{"formula": "pristine Rh(111)", "case": "tricarbonyl(trimethylenemethane)ruthenium adsorbed, 0.99 nm² cell, gas at 10 Pa", "xc": "transition-state theory on optB88-vdW//r2SCAN+rVV10", "remark": "not checked against measurements; its electronic state is in doubt; r2SCAN+rVV10's magnetism here may be an artefact", "log10 of the equilibrium fractional coverage by the intact molecule, ignoring reactions (250 °C)": 0.0}
{"formula": "amorphous HfO2 with 6.7 OH per nm²", "case": "methoxo(methyl)bis(methylcyclopentadienyl)hafnium adsorbed on a full inhibitor layer of ethanol (bound by EtOH + OH* → C2H5O* + H2O; 5.9 per nm²), less one molecule per cell,, 1.19 nm² cell, gas at 10 Pa", "xc": "transition-state theory on rev-vdW-DF2//r2SCAN+rVV10", "remark": "not checked against measurements; one patch of a glass that a learned potential made; with estimated vibrations", "log10 of the equilibrium fractional coverage by the intact molecule, ignoring reactions (250 °C)": -8.0}
{"formula": "bare CoSi2(111) slab with a Si-Co-Si top trilayer", "case": "MoCl5 adsorbed on a full inhibitor layer of (dimethylamino)trimethylsilane (bound by SiMe3(NMe2) → SiC5H14N* + H*; 2.7 per nm²), 1.10 nm² cell, gas at 10 Pa", "xc": "transition-state theory on rev-vdW-DF2//r2SCAN+rVV10", "remark": "not checked against measurements; the adsorbed precursor is ionized, so this holds only at about one per cell; with estimated vibrations", "log10 of the equilibrium fractional coverage by the intact molecule, ignoring reactions (400 °C)": -6.2}
{"formula": "pristine Cu(111)", "case": "bis(ethylcyclopentadienyl)ruthenium adsorbed on a full inhibitor layer of 1,2-ethanedithiol (bound by ethanedithiol → C2H5S2* + ½ H2; 6.1 per nm²), 1.48 nm² cell, gas at 10 Pa", "xc": "transition-state theory on rev-vdW-DF2//r2SCAN+rVV10", "remark": "not checked against measurements; with estimated vibrations", "log10 of the equilibrium fractional coverage by the intact molecule, ignoring reactions (250 °C)": -9.0}
{"formula": "a-SiO2 (4.1 OH/nm²)", "case": "tetrakis(dimethylamido)hafnium adsorbed on a full inhibitor layer of (dimethylamino)dimethyl(octyl)silane (bound by SiMe2(nOct)(NMe2) + H* → SiC10H23* + C2H7N; 2.8 per nm²), 1.45 nm² cell, gas at 10 Pa", "xc": "transition-state theory on HSE06-D3(BJ)//r2SCAN+rVV10", "remark": "not checked against measurements; one patch of a glass that a learned potential made; the slab has a lower form; with estimated vibrations", "log10 of the equilibrium fractional coverage by the intact molecule, ignoring reactions (250 °C)": -6.5}
{"formula": "TiN(111) surface with a full O monolayer at bulk-continuation N sites, one in three O present as O-H", "case": "bis(acetylacetonato)dioxomolybdenum adsorbed, 1.62 nm² cell, gas at 10 Pa", "xc": "transition-state theory on r2SCAN+rVV10", "remark": "not checked against measurements; includes a rearrangement of the surface", "log10 of the equilibrium fractional coverage by the intact molecule, ignoring reactions (250 °C)": -0.3}
{"formula": "hydroxylated (0001) surface of hexagonal La2O3 with 10.0 OH groups per nm²", "case": "bis(ethylcyclopentadienyl)ruthenium adsorbed on a full inhibitor layer of butanethiol (bound by BuSH + OH* → C4H9S* + H2O; 5.8 per nm²), 1.20 nm² cell, gas at 10 Pa", "xc": "transition-state theory on HSE06-D3(BJ)//r2SCAN+rVV10", "remark": "not checked against measurements; crowded by its periodic images; the slab has a lower form; the surface has many forms, and lower ones may exist; with estimated vibrations", "log10 of the equilibrium fractional coverage by the intact molecule, ignoring reactions (250 °C)": -9.8}
{"formula": "β-Si3N4(0001) with 6.0 OH and 6.0 NH per nm², carrying the product of O-H* + Ru(cymene)(chd) → O-Ru(cymene)(chd·H)*", "case": "H2 adsorbed, 1.50 nm² cell, gas at 10 Pa", "xc": "transition-state theory on HSE06-D3(BJ)//r2SCAN+rVV10", "remark": "not checked against measurements; the slab has a lower form", "log10 of the equilibrium fractional coverage by the intact molecule, ignoring reactions (250 °C)": -7.8}